trigonal In2SnTe2Se2 (space group #164) was studied in r²SCAN+rVV10, where its magnetic moment per atom equals 0.00 Bohr magnetons per atom.
Within r²SCAN+U+rVV10, CuNi4O5 (space group P-1) is found to have a magnetic moment per atom of 0.00 Bohr magnetons per atom.
Within DFT-r2SCAN, W3O6(BO3)2 (space group P-3) is found to have a magnetic moment per atom of 0.00 Bohr magnetons per atom.
hexagonal W4Re3CN2 (space group #187) (gap: HSE06, wavelength: 365, period: 100, width: 27, height: 150) was studied in Meep, on r²SCAN, where its wire-grid polarizer extinction ratio at 365 nm equals 53.9 dB and its WGP transmittance at 365 nm equals 65 %.
Within r²SCAN+rVV10, rhombohedral HgBe3F6 (space group #160) is found to have a mean atomic volume of 17.1 Å³/atom.
tetragonal Co6Ni8CuGa (space group #139) was studied in phonons alone in PBEsol, with the spins held in order, at 300 K, where its intrinsic (phonon-limited) resistivity ρ at 300 K equals 3.88 μΩ cm and its electronic mean free path ℓ (300 K, phonon scattering only) equals 38.8 nm.
PaO2Br (space group Cmcm) was studied in DFT-r2SCAN (remark: without LO-TO splitting), where its highest Γ-point phonon frequency equals 584 cm^-1.
Within DFT-r2SCAN, the (001) surface of Ag2ZnSiTe4 (space group I-42m) is found to have a surface energy γ of 0.28 J/m2.
Within DFT-r2SCAN, orthorhombic CaMg4SnBi2 (space group #38) is found to have a largest principal value of the r2SCAN BTE lattice thermal conductivity tensor at 300 K of 2.37 W m⁻¹ K⁻¹.
brannerite-type MgV2O6 (space group C2/m) was studied in DFT-r2SCAN, where its computed band gap equals 2.98 eV.
Within r²SCAN+U, CaCuO2 (space group Cmmm) is found to have an E_f of -2.01 eV per atom.
orthorhombic NbGe (space group #62) (spin-orbit: if heavy) was studied in linear response in r²SCAN, where its λ equals 1.20.
Within DFT-r2SCAN, the (111) face of cubic Sm4MgRh (space group #216) is found to have a surface energy γ of 1.00 J/m2.
The (311) surface of AgSbTe2 (space group Fd-3m) was studied in DFT-r2SCAN, where its surface energy γ equals 0.31 J/m2.
Within DFT-HSE06, monoclinic CaMo2O7 (space group #4) is found to have a low-frequency dielectric constant of 5.8.
Within DFT-r2SCAN, L12 ScGa3 (space group Pm-3m) is found to have a minimum over directions of the r2SCAN phonon-limited resistivity ρ at 300 K of 12.63 μΩ cm, a ρ_max/ρ_min over crystal directions in r2SCAN of 1.00, a r2SCAN electron-phonon resistivity at 77 K in the Ziman approximation of 1.93 μΩ cm, a r2SCAN relative temperature coefficient of the electron-phonon resistivity, d(ln ρ)/dT, at 300 K of 0.364 % per K, a Drude relaxation time at 300 K (r2SCAN) of 7.6 fs and an unscreened plasma frequency ωp from the r²SCAN functional of 7.13 eV.